DFT results

* Hf2ON2 (Iba2), Sc on the Hf site: the study of a defect (r2SCAN, against HSE06's band edges, with one trapped carrier's self-interaction removed) peak position of the acceptor luminescence band 2.55 eV, classical barrier for nonradiative carrier capture 3.59 eV
* AlRh3V4O16 (C2/m), Si on the vanadium site: the study of a defect (r2SCAN, against HSE06's band edges) peak position of the acceptor luminescence band 1.36 eV, classical barrier for nonradiative carrier capture 3.44 eV